Simulation summary

| crystal | symmetry | method | density ρ [g/cm³] | cohesive energy per atom [eV per atom] | total density of states (TDOS) at EF [per eV per atom] | experimental value |
|---|---|---|---|---|---|---|
| ScTe | #225 | DFT (r2SCAN) | 5.62 | 4.40 | 0.748 | ScTe (hexagonal, P63/mmc): density 5.65 g/cm³ (298 K) |